Formula	Symmetry	Theory	Hole effective mass mh* at 14° from [100] [m0]	Hole eff. mass (2° from [011]) [m0]	Hole eff. mass (16° from [01−1]) [m0]
C14H10N4	P-1	r2SCAN+rVV10	1.2	4.1	24